Simulation summary

compound & symmetry & case & theory & enthalpy of formation [eV atom⁻¹] \\
\hline
Ba2CaMnSe4 & P2_1/m, monoclinic & - & DFT-r2SCAN & -2.0 \\
Sr3Al5P & Pmmn, orthorhombic & - & DFT-r2SCAN & -0.4 \\
Ag3ScO3 & P-3m1 & - & DFT-r2SCAN & -1.5 \\
La2WO5 & P4/nmm, tetragonal & - & DFT-r2SCAN & -2.9 \\
ScCoNi3As4 & R3m, rhombohedral & - & r2SCAN+rVV10 & -0.5 \\
SrSnGeO5 & C2/c, monoclinic & - & DFT-r2SCAN & -2.3 \\
Li7O2 & I4/mmm, tetragonal & - & DFT-r2SCAN & -1.2 \\
Zn4SnO5 & Pbca, orthorhombic & - & r2SCAN+rVV10 & -1.6 \\
CaIn3Ge4 & P3m1, trigonal & - & DFT-r2SCAN & -0.2 \\
Ca2Y2O5 & P2_1/m, monoclinic & - & DFT-r2SCAN & -3.5 \\
Mg3BeO4 & Cm & - & DFT-HSE06 & -2.8 \\
LuAl3O6 & Pna2_1, orthorhombic & - & DFT-r2SCAN & -3.4 \\
Ga3Te2 & P-3m1, trigonal & - & r2SCAN+rVV10 & -0.3 \\
TiSnWO7 & P21/c & - & r2SCAN+rVV10 & -2.5 \\
Ag3ZrNbS5 & Cm, monoclinic & - & r2SCAN+rVV10 & -0.8 \\
NiGeRuO5 & P-1, triclinic & - & r2SCAN+U & -1.5 \\
Hf2NbIn & P4/mmm, tetragonal & - & DFT-r2SCAN & -0.2 \\
FeCo2 & Immm, orthorhombic & - & revTPSS & 0.0 \\
Co3MnTa4Te8 & P3m1, trigonal & - & r2SCAN+rVV10 & -0.3 \\
Ir4Ge3 & Cmcm, orthorhombic & - & DFT-r2SCAN & -0.1 \\
delafossite CuRhO2 & R-3m, rhombohedral & - & r2SCAN+rVV10 & -0.8 \\
CaCoCrVSe6 & C2/m & - & DFT-r2SCAN & -1.0 \\
Bi2PoTeS & P21/m & - & r2SCAN+D4 & -0.3 \\
Co2Be & I4/mcm, tetragonal & - & DFT-r2SCAN & -0.1 \\
Cu2CSe3 & Cmc2_1, orthorhombic & - & r2SCAN+rVV10 & 0.2 \\
PtGaTaTe5 & P-3m1, trigonal & - & r2SCAN+rVV10 & -0.4 \\
Ag3InGeO5 & P2/c, monoclinic & - & DFT-r2SCAN & -1.0 \\
Sn2GeAs4 & C2/m & no spin & r2SCAN+rVV10 & 0.0 \\
AgMnSbO4F2 & Immm, orthorhombic & - & r2SCAN+U+rVV10 & -1.5 \\
Sc3TiMnP5 & P4/nmm, tetragonal & - & r2SCAN+rVV10 & -1.3 \\
KBaMnFeVO5(PO4) & C2/m, monoclinic & - & r2SCAN+U & -2.5 \\
BaGa4C5 & P2_1/m, monoclinic & - & r2SCAN+rVV10 & -0.2 \\